DFT results

PBEsol predicts that VMoSi$_{2}$C$_{4}$ [P3m1, trigonal] (in the WMoSi$_{2}$C$_{4}$ lattice) has a calculated band gap E$_{g}$ of 0.0 eV.